Simulation summary

With r2SCAN+rVV10, we obtain for a top Ni atom (originally bonded to 5 Cl) carrying 1 NMe2 (the surface has 1 Cl fewer) on NiCl₂(10-14) surface (periodic surface cell, 1.44 nm² in area) a Bader charge on Ni of 1.10 e, a net Bader charge of all ligands of -0.39 e, an outward displacement of the Ni atom of 0.18 Å, a bond length from the Ni atom to its nearest bonded surface atom of 2.35 Å and a no. of Ni-surface bonds left of 4.